Calculated properties

Q: What does DFT (PBEsol) give for NiAlSn (#216) (lattice parameters set to NiAlGe values) (remark: doubtful: differences from other cells or methods may come from unequal k-meshes, smearings or other settings)?
A: The G_VRH is 67.00 GPa, the Hill Young's modulus EH is 182.9 GPa, the second-order elastic constant C11 is 326.3 GPa, the second-order elastic constant C12 is 175.7 GPa and the second-order elastic constant C44 is 61.99 GPa.

Task: estimate the PET-MAD-S 1.6+D3(BJ) (machine-learned potential) result for GaAl3SbPAs2 (Imm2) (Imm2 order with 100% unlike pairs).
Answer: G_VRH 38.52 GPa, Hill Young's modulus EH 96.79 GPa, highest Γ-point phonon frequency of the simulation cell 387.4 1/cm, energy per atom referenced to the Amm2 atomic arrangement 11.81 meV per atom, Hill-averaged Poisson ratio 0.256 and empirical Vickers hardness estimate 5.817 GPa

Q: What does DFT (PBEsol) give for Pb3SSe2 (#164)?
A: The G_VRH is 31.18 GPa, the Hill Young's modulus EH is 78.88 GPa, the second-order elastic constant C11 is 95.74 GPa, the second-order elastic constant C12 is 28.53 GPa, the second-order elastic constant C13 is 43.71 GPa and the second-order elastic constant C33 is 79.91 GPa.

Q: What does DFT (r2SCAN) give for HfSn2O6 (#162)?
A: The G_VRH is 108.9 GPa, the Hill Young's modulus EH is 278.7 GPa, the second-order elastic constant C11 is 373.0 GPa, the second-order elastic constant C12 is 164.0 GPa and the second-order elastic constant C13 is 152.5 GPa.

Task: estimate the MACE-MPA-0 (machine-learned potential) result for Y6As2P3Te (#12).
Answer: G_VRH 54.53 GPa, Hill Young's modulus EH 133.5 GPa, Hill-averaged Poisson ratio 0.224, longitudinal sound velocity vl (polycrystalline) 5.478 km s⁻¹, S-wave velocity of the polycrystalline material 3.268 km s⁻¹ and θD^el 370.8 K

Task: estimate the SevenNet-l3i5 (machine-learned potential) result for Ba2ScO4 (#139).
Answer: G_VRH 40.09 GPa, Hill Young's modulus EH 104.1 GPa, second-order elastic constant C11 146.9 GPa, second-order elastic constant C12 53.47 GPa, second-order elastic constant C13 57.23 GPa and second-order elastic constant C33 146.4 GPa

Task: estimate the DFT (r2SCAN) result for Li4CoN2 (#71).
Answer: G_VRH 28.38 GPa, Hill Young's modulus EH 71.93 GPa, Hill-averaged Poisson ratio 0.267, longitudinal sound velocity vl (polycrystalline) 6.418 km s⁻¹, S-wave velocity of the polycrystalline material 3.617 km s⁻¹ and θD^el 515.6 K

Q: What does PET-OMat-S (machine-learned potential) give for NiAg4 (#139)?
A: The G_VRH is 26.60 GPa, the Hill Young's modulus EH is 73.34 GPa, the second-order elastic constant C11 is 141.1 GPa, the second-order elastic constant C12 is 62.91 GPa, the second-order elastic constant C13 is 96.31 GPa and the second-order elastic constant C33 is 111.6 GPa.

Task: estimate the DFT (PBEsol) result for pseudocubic CdIn2Se4.
Answer: G_VRH 16.33 GPa, Hill Young's modulus EH 41.98 GPa, second-order elastic constant C11 47.91 GPa, second-order elastic constant C12 31.91 GPa and second-order elastic constant C13 24.19 GPa

Q: What does DFT (PBEsol) give for scheelite-type CaMoO4?
A: The G_VRH is 36.93 GPa, the Hill Young's modulus EH is 96.44 GPa, the second-order elastic constant C11 is 146.0 GPa, the second-order elastic constant C12 is 65.69 GPa and the second-order elastic constant C13 is 49.54 GPa.
In the lab, it shows a shear modulus of 40 GPa, a Young's modulus of 103 GPa, a C11 of 144.7 GPa (single crystal), a C12 of 66 GPa (tetragonal 4/m, single crystal) and a C13 of 44.8 GPa (single crystal, 293 K).

Task: estimate the DFT (PBEsol) result for In2GaN3 (P-4m2).
Answer: G_VRH 64.58 GPa, Hill Young's modulus EH 169.3 GPa, second-order elastic constant C11 256.4 GPa, second-order elastic constant C12 64.75 GPa, second-order elastic constant C13 125.2 GPa and second-order elastic constant C33 202.7 GPa

Q: What does MACE-MPA-0 (machine-learned potential) give for RuPtCuAl6 (#99)?
A: The G_VRH is 54.67 GPa, the Hill Young's modulus EH is 142.6 GPa, the second-order elastic constant C11 is 222.4 GPa, the second-order elastic constant C12 is 45.02 GPa, the second-order elastic constant C13 is 75.89 GPa and the second-order elastic constant C33 is 261.3 GPa.